1. Co2W5CrMo4 in C2/m, constrained to the Mo4Mn5CrCo2 lattice: PET-OMat-S (machine-learned potential) compression modulus 605 GPa
2. Zn4CuPt5 in P4/mmm: PET-OMat-S (machine-learned potential) compression modulus 175 GPa
3. GaCo4 in I4/m: DFT-PBEsol compression modulus 210 GPa
4. AlInAg2Sc4 in R-3m: PET-OMat-S (machine-learned potential) compression modulus 75 GPa
5. PdCu2Cd2 in R-3m: PET-OMat-S (machine-learned potential) compression modulus 100 GPa
6. SiSn in P63mc: GFN1-xTB (tight binding) compression modulus 64 GPa
7. PtNiF6 in R-3: DFT-PBEsol compression modulus 47 GPa
8. Mo4Ta2C3 in C2/m, ordered C2/m structure with 50% unlike-atom pairs: PET-OMat-S (machine-learned potential) compression modulus 253 GPa
9. beryllium selenide (BeSe) in P-3m1: rev-vdW-DF2 compression modulus 36 GPa [lab value: BeSe (zincblende, F-43m): bulk modulus = 92 GPa]
10. AlZnAgSc in F-43m, constrained to the ScCuZnAl lattice: DFT-PBEsol compression modulus 155 GPa
11. Ba2ZrBiO6 in P21/c: SevenNet-l3i5 (machine-learned potential) (remark: doubtful) compression modulus 129 GPa
12. FeMn4Ta5 in P4/mmm: DFT-PBEsol compression modulus 256 GPa
13. Al6CoFeCr4 in Amm2: PET-OMat-S (machine-learned potential) (remark: not the ground state) compression modulus 139 GPa
14. Bi2ZrTi3P2 in P-6m2, ordered P3m1 structure with 23% unlike-atom pairs: DFT-PBEsol compression modulus 114 GPa
15. ScInPbBr6 in P312: DFT (r2SCAN) compression modulus 16 GPa
16. lithium rhenate(VII) (LiReO4) in I41cd: DFT-PBEsol compression modulus 26 GPa
17. Mg5Na in P6/mmm, constrained to the SrMg5 lattice: hybrid DFT (HSE06) compression modulus 23 GPa
18. IrNbSi in Pnma: PET-MAD-S 1.6 (machine-learned potential) compression modulus 229 GPa
19. InKCs2F4 in Cm: DFT (r2SCAN) compression modulus 20 GPa
20. A15 columbium: MACE-MPA-0 (machine-learned potential) compression modulus 163 GPa [lab value: Nb (Im-3m): bulk modulus = 163.78 GPa (298 K)]
21. CdSr3O4 in Pm-3m: MACE-MPA-0 (machine-learned potential) compression modulus 90 GPa
22. NiCo2Mn in P4/mmm: PET-OMat-S (machine-learned potential) compression modulus 112 GPa
23. In4Fe3Mn in P4/mmm: DFT-PBEsol compression modulus 103 GPa
24. V2CrMn in P4/mmm: DFT (r2SCAN) compression modulus 249 GPa
25. Sn2InAu3 in P6/mmm: DFT-PBEsol compression modulus 75 GPa
26. AuF2 in Cmce: rVV10 compression modulus 44 GPa
27. Zr4CuNi in I422: DFT-PBEsol compression modulus 124 GPa
28. Bi2ZnCdBa in Cmc21: MACE-MPA-0 (machine-learned potential) compression modulus 32 GPa
29. HfIn2MgO6 in R-3, constrained to the MgLa2HfO6 lattice: DFT (r2SCAN) compression modulus 98 GPa
30. Al2Ga2BSb5 in R3m: PET-OMAD-S (machine-learned potential) compression modulus 55 GPa
31. CuCdGe2P3As in P1: MACE-MPA-0 (machine-learned potential) compression modulus 64 GPa
32. Sm2Ir3PdSi4 in P-4m2: SevenNet-0 (machine-learned potential) compression modulus 159 GPa